According to r2SCAN, Ba2PbZr3O9 (C2) (+1.2% biaxial strain in the (100) plane) has a calculated E_g of 3.9 eV. At the HSE06 level, TaAg8 (#139) (+1.6% biaxial strain parallel to (001), zero out-of-plane strain) shows a calculated E_g of 0.0 eV. According to BEEF-vdW, In2AsP (P4/mmm) (+2.25% shear strain between [001] and [110]) has a calculated E_g of 0.0 eV. At the r2SCAN level, Mn2Au5 (#12) (spins antiparallel between neighbouring (010) planes) shows a calculated E_g of 0.0 eV. At the RS-DDH level, CdSn2ZnO4 (Imm2) shows a calculated E_g of 1.5 eV. At the PBEsol level, TiMo8 (#139) shows a calculated E_g of 0.0 eV. According to r2SCANh, ZrSnPt2Se8 (#1) (-2% isotropic strain within the (001) plane) has a calculated E_g of 1.0 eV. According to HSE06, MoIrSi (#62) (constrained to the MoCoSi lattice) has a calculated E_g of 0.0 eV. According to r2SCAN, SrCaMgPAs (#36) (+1.2% isotropic strain within the (100) plane) has a calculated E_g of 1.6 eV. At the HSE06 level, Ga2AlB2P5 (#160) (ordered R3m structure with 29% unlike-atom pairs) shows a calculated E_g of 1.5 eV. According to PBEsol+SOC, Hf3FeRh2 (#123) (-1.2% isotropic strain within the (001) plane) has a calculated E_g of 0.0 eV. At the B1WC level, Au2SiSe3 (#36) shows a calculated E_g of 2.1 eV. According to HSE06, Cu3Au-type PtCu3 (+2% biaxial strain parallel to (110), zero out-of-plane strain) has a calculated E_g of 0.0 eV. As measured, unstrained PtCu3 (ordered L1_2, Pm-3m) has a band gap of 0 eV (metallic, no gap). At the HISS level, PdPtB (#8) shows a calculated E_g of 0.0 eV. At the HSE06 level, B1 indium nitride shows a calculated E_g of 1.1 eV. In experiments on InN (P63mc), the band gap is 0.7 eV (approximate). At the HSE06 level, CdRh2Se4 (#12) shows a calculated E_g of 0.6 eV. At the HSE06 level, Mo4Rh8Co3Ir (#8) shows a calculated E_g of 0.0 eV. According to HSE06, HfTiNi2Si2 (R3m) (-1.5% biaxial strain in the (0001) plane) has a calculated E_g of 0.9 eV. At the HSE06 level, Ta4Ge3P (#166) shows a calculated E_g of 0.0 eV. At the HSE06+D3(BJ) level, In3BN2Sb2 (#6) shows a calculated E_g of 0.0 eV. At the HSE06 level, Sr4Zr3O10 (#139) (under uniaxial strain of -1% in the [110] direction) shows a calculated E_g of 4.8 eV. At the DD-RSH-CAM level, K2MnGeF6 (#148) shows a calculated E_g of 6.7 eV. At the PBEsol level, YCr2AlO6 (#146) (ordered R3 structure with 62% unlike-atom pairs) (remark: not the ground state) shows a calculated E_g of 1.2 eV. According to GW (G0W0@r2SCAN), K2CdSnBr6 (#146) has a calculated E_g of 3.3 eV.